r2SCAN+rVV10 gives Y<sub>4</sub>N<sub>2</sub>Te<sub>3</sub> (C2/m) an electron effective mass of 0.44 electron masses.